Calculated properties

## Ca₂PN₃ (space group Cmce)
r2SCAN results
elastic constant (C11): 305 GPa
elastic constant (C12): 36.1 GPa
elastic constant (C13): 70.0 GPa
elastic constant (C22): 244 GPa
elastic constant (C23): 66.9 GPa
elastic constant (C33): 283 GPa

## Y₃RuSn₃ (space group C2/m), 119Sn Mössbauer spectrum
r2SCAN results
mean isomer shift against CaSnO3 or SnO2: 1.80 mm/s

## MgPt₉In₂ (space group P4/mmm)
r2SCAN results
mean interband ε2 from 800 to 2500 nm: 33

## La₂NiSb₄ (space group P4̄m2)
r²SCAN+rVV10 results
states at the Fermi level: 0.50 per eV per atom

## Os2Al3 (space group I4/mmm)
r2SCAN results
resistivity times mean free path along worst axis: 40.7 ×10⁻¹⁶ Ω m²

## Ti₄AuZn₅ (space group C2/m)
r2SCAN results
states at Fermi level with spin-orbit coupling: 0.59 per eV per atom

## La₃Ni₂IrZn₃ (space group P6̄2m)
r2SCAN results
colour CIELAB (L*): 79
colour CIELAB (a*): 4
colour CIELAB (b*): 2
colour CIELAB (C*): 4

## Nb₄SnC₂P (space group P6̄m2)
r2SCAN results
formation energy: -0.70 eV per atom